DFT results

When CuPN₂ [R3̄m] is calculated with r2SCAN meta-GGA, the total magnetic moment per atom is 0.00 μB per atom. When Sc₃TaC₄ (scandium tantalum carbide) [Pm3̄m] is calculated with r2SCAN meta-GGA, the mass density is 6.29 g cm⁻³, the energy relative to the most stable decomposition products is 175 meV atom⁻¹, the E_coh is 6.85 eV atom⁻¹ and the density of states at the Fermi level is 0.40 per eV per atom. When NaBeAs (sodium beryllium arsenide) [P6₃/mmc] is calculated with r²SCAN+rVV10, the shear elastic modulus is 39 GPa and the Young's modulus E is 92 GPa. We ran HSE06 hybrid DFT on Os₃ReSi₃As [R3] and found that its calculated Eg^dir is 1.22 eV. We ran r2SCAN meta-GGA on PdNiP₂S₂ [P2₁] and found that its E_f is -0.43 eV atom⁻¹. We ran DFT (PBE) on Eu₂GdTaO₆ (europium gadolinium tantalum oxide) [P2₁/c] and found that its mass density is 8.52 g cm⁻³, its energy relative to the most stable decomposition products is -2 meV atom⁻¹ and its E_coh is 6.56 eV atom⁻¹. We ran r2SCAN meta-GGA on GaTl₂Te₃O₁₂ [R3̄m] and found that its mass density is 6.80 g cm⁻³, its E_coh is 3.75 eV atom⁻¹ and its density of states at the Fermi level is 0.396 per eV per atom. We ran DFT (PBE) on Ni3Sn-type InSc₃ and found that its calculated bandgap is 0.00 eV. We ran r²SCAN+rVV10 on Bi₂O₂S [Pnnm] and found that its atomic volume is 17.6 Å³ per atom. When CoFeMoO6 [P-421m] is calculated with r²SCAN+rVV10, the total magnetic moment per atom is 0.00 μB per atom. We ran r2SCAN meta-GGA on CsMnVS4 [I-4] and found that its total magnetic moment per atom is 0.00 μB per atom. When TlSbSe2 [Pm] is calculated with r²SCAN+rVV10, the E_f is -0.36 eV atom⁻¹. When CuLaGeSe₄ [I4̄] is calculated with r²SCAN+rVV10, the atomic volume is 25.0 Å³ per atom. When the Mn-Cu-In compound MnCu₆In [R3̄m] is calculated with r2SCAN meta-GGA, the total magnetic moment per atom is 0.55 μB per atom. When Tl₂CuNiCl₆ (thallium copper nickel chloride) [P4/mmm] is calculated with r²SCAN+U, the E_f is -0.97 eV atom⁻¹. When RuIO6 [R-3] is calculated with r2SCAN meta-GGA, the maximum local moment m_max is 1.39 μB, the saturation magnetic polarisation Js is 0.00 T and the energy of the lowest non-ferromagnetic order relative to the ferromagnetic state is -53 meV per magnetic atom.